{"compound": "CaFeCoC2", "space_group": "I-4m2", "system": "(100) surface, 8.5 Å film", "method": "HSE06", "average DOS within approximately ±0.2 eV of the Fermi level [states/eV per atom]": 0.225}
{"compound": "B1 Ba1 Ir2 P1", "space_group": "I4mm", "system": "gallium-for-boron substitution (GaB), site fraction 1/5", "method": "r2SCAN+SOC", "energy of substitution [eV]": -0.3}